{"formula": "Y4N3", "sg": "I4/mmm", "case": "(100) surface, 12.2 Å film", "xc": "HSE06", "remark": "doubtful: it includes the strain energy of another functional's geometry", "surface energy σ [J/m^2]": 0.99}
{"formula": "HfPd5Cu2", "sg": "#139", "case": "(100) surface, film thickness 10.0 Å", "xc": "PET-OMat-S (machine-learned potential)", "surface energy σ [J/m^2]": 1.66}
{"formula": "PdNi3B2", "sg": "#42", "case": "(110) surface, film thickness 5.6 Å", "xc": "PET-OMat-S (machine-learned potential)", "remark": "doubtful: the cells may differ in a second way, such as a distortion that only some of them made, so their differences needn't come from the stated change", "surface energy σ [J/m^2]": 1.89}
{"formula": "ZrTiN", "sg": "Pmmn", "case": "(010) surface, 10.3 Å film", "xc": "PET-OMAD-S (machine-learned potential)", "surface energy σ [J/m^2]": 1.70}
{"formula": "Hf2Ni3Cu4", "sg": "#12", "case": "(001) surface, film thickness 18.1 Å", "xc": "r2SCAN+rVV10", "surface energy σ [J/m^2]": 2.11}
{"formula": "Ta4NbC4", "sg": "I4/m", "case": "(001) surface, 8.9 Å film", "xc": "HISS+SOC", "remark": "doubtful: it includes the strain energy of another functional's geometry", "surface energy σ [J/m^2]": 2.08}
{"formula": "Sc3Pd2Ni", "sg": "#164", "case": "(10-10) surface, film thickness 11.8 Å", "xc": "HSE06", "remark": "doubtful: it includes the strain energy of another functional's geometry", "surface energy σ [J/m^2]": 1.44}
{"formula": "CaAuIn2", "sg": "#63", "case": "(110) surface, film thickness 8.4 Å", "xc": "vdW-DF-cx", "remark": "doubtful: it includes the strain energy of another functional's geometry", "surface energy σ [J/m^2]": 1.15}
{"formula": "YAgS2", "sg": "#113", "case": "(001) surface, film thickness 16.3 Å", "xc": "PBEsol", "surface energy σ [J/m^2]": 0.57}
{"formula": "LaAuAs", "sg": "#194", "case": "(11-20) surface, film thickness 4.4 Å", "xc": "PBEsol", "surface energy σ [J/m^2]": 0.99}
{"formula": "AgAsS", "sg": "#62", "case": "(001) surface, film thickness 14.8 Å", "xc": "PBEsol", "surface energy σ [J/m^2]": 0.81}
{"formula": "anti-Ruddlesden-Popper Na4OI2", "case": "(100) surface, film thickness 4.6 Å", "xc": "HSE06", "surface energy σ [J/m^2]": 0.24}